Within r2SCAN+rVV10, Ba3SrRu2O9(0 1 0) surface in No. 15 is found to have an ionization energy of 2.8 eV.
CsAsTeO6(0001) surface in No. 149 was studied in r²SCAN, where its ionization energy equals 5.1 eV.
α-AgGaO2(01-12) surface in No. 166 was studied in r²SCAN, where its ionization energy equals 5.5 eV.
Within r²SCAN, the (010) surface of Hg3TeS2 in Cc is found to have an ionization energy of 5.4 eV.